Calculated properties

When a neutral La vacancy in La2Pd3IrSn4 (space group P-4m2) (30-atom cell) is calculated with rev-vdW-DF2, the density of states within about 0.4 eV of the Fermi level is 0.564 states/eV per atom.

We ran BLYP on a Rh substitutional on Ge in A15 niobium-germanium (space group No. 223) (1 in 8) and found that its density of states within about 0.4 eV of the Fermi level is 1.004 states/eV per atom.

We ran r²SCAN on a Mo substitutional on Ti in rhombohedral Al4 Cu2 Ti1 (space group No. 160) (1 in 4) and found that its density of states within about 0.4 eV of the Fermi level is 0.450 states/eV per atom.

We ran rVV10+U on a Fe substitutional on Ru in hexagonal BaRuO3 (barium ruthenate) (space group No. 186) (16.7% Fe) (remark: doubtful: the cells may be in different spin or electronic states, so their differences needn't come from the stated change) and found that its density of states within about 0.4 eV of the Fermi level is 0.424 states/eV per atom, its spin polarisation near the Fermi level is 14.94 %, its net spin moment of the cell is 1.179 μB and its largest spin moment on one atom is 3.089 μB.

When an Ag substitutional on Mo in orthorhombic Mo1 Ta3 W2 (space group No. 65) (16.7% Ag) is calculated with r²SCAN, the density of states within about 0.4 eV of the Fermi level is 0.666 states/eV per atom.

We ran r2SCAN+D4 on a neutral H interstitial in Ca3Ag2Zn (space group Cmmm) (24-atom cell) and found that its density of states within about 0.4 eV of the Fermi level is 0.619 states/eV per atom.

When the neutral Pt vacancy in rhombohedral Pd5 Pt3 (space group No. 166) (32-atom cell) is calculated with HSE03, the density of states within about 0.4 eV of the Fermi level is 1.256 states/eV per atom.

We ran GGA-PBEsol on orthorhombic Si1 Ta1 V1 (space group No. 62) and found that its density of states within about 0.4 eV of the Fermi level is 0.442 states/eV per atom.

When a Te substitutional on P (6-fold site) in rhombohedral Hf1 P2 Sr1 (space group No. 160) (1 in 14) is calculated with OFR2, the density of states within about 0.4 eV of the Fermi level is 0.204 states/eV per atom.

When an Ag substitutional on Ti (6-fold site) in cubic Ni1 Ti2 (space group No. 227) (1 in 16) is calculated with r2SCAN+rVV10, the density of states within about 0.4 eV of the Fermi level is 1.231 states/eV per atom.

When hexagonal Ni1 Pd1 Si1 (space group No. 189) is calculated with r2SCAN+rVV10, the density of states within about 0.4 eV of the Fermi level is 0.317 states/eV per atom.

We ran OFR2 on a vanadium substitutional on Mo in hexagonal Mo1 Ni5 (space group No. 189) (1 in 6) and found that its density of states within about 0.4 eV of the Fermi level is 1.149 states/eV per atom.

We ran N12 on monoclinic Ca3 Ga9 Pt2 (space group No. 12) and found that its density of states within about 0.4 eV of the Fermi level is 0.338 states/eV per atom.

We ran GGA-PBEsol on a Cu substitutional on Pt in tetragonal Ni1 Pt1 Rh1 W1 (space group No. 119) (1 in 8) and found that its density of states within about 0.4 eV of the Fermi level is 0.715 states/eV per atom.

We ran rev-vdW-DF2 on cubic Mo3 V1 (space group No. 225) and found that its density of states within about 0.4 eV of the Fermi level is 0.569 states/eV per atom.

We ran HSEsol on rock-salt InP (space group Fm-3m) and found that its density of states within about 0.4 eV of the Fermi level is 0.399 states/eV per atom.

We ran r²SCAN on Ta3NbAs2P2 (space group Cm) and found that its density of states within about 0.4 eV of the Fermi level is 0.184 states/eV per atom and its energy of mixing from Nb2AsP and Ta2AsP in the Cm structure is 0.040 meV/atom.

We ran r²SCAN on the neutral La vacancy (site 3 of 3) in monoclinic Ir2 La5 O12 (space group No. 12) (38-atom cell) and found that its density of states within about 0.4 eV of the Fermi level is 0.440 states/eV per atom.

When neutral interstitial H in monoclinic C5 Si1 Ta5 Ti1 (space group No. 8) (36-atom cell) is calculated with HSE, the density of states within about 0.4 eV of the Fermi level is 0.260 states/eV per atom.

When WNi2 (space group P6/mmm) is calculated with HISS, the density of states within about 0.4 eV of the Fermi level is 0.580 states/eV per atom.

When a Sn substitutional on Si in hexagonal N3 Si1 Ti4 (space group No. 194) (16.7% Sn) is calculated with r²SCAN, the density of states within about 0.4 eV of the Fermi level is 0.460 states/eV per atom.

When a Pt substitutional on Cu in tetragonal Au1 Cu2 Pd5 (space group No. 139) (1 in 8) is calculated with GGA-PBEsol, the density of states within about 0.4 eV of the Fermi level is 0.991 states/eV per atom.

When an In substitutional on Y (site 1 of 2) in monoclinic S5 Si1 Y6 (space group No. 12) (1 in 18) is calculated with HSE, the density of states within about 0.4 eV of the Fermi level is 0.291 states/eV per atom.

We ran HSE on a Sn substitutional on Ag in L12 Pt3Ag (1 in 8) and found that its density of states within about 0.4 eV of the Fermi level is 0.645 states/eV per atom.